compound  system  functional  remark  harmonic vibrational frequency [cm-1]  vibrational wavenumber in the harmonic approximation with hydrogen exchanged for deuterium [cm-1]
4H-SiC(0001), with one OH on each top Si atom  band of the antisymmetric Hf-N stretch of N bonded to two C and Hf (mixed with the skeletal bend at N bonded to two C and Hf; rock of CH3 bonded to N; one mode per cell) at the reacting site after the step O-H* + Hf(NMe2)4 → O-Hf(NMe2)3* + HNMe2, 1.0 nm² cell  r2SCAN+rVV10  an idealized termination; the product may have lower forms; less sure, as it couples to atoms that were held  525  454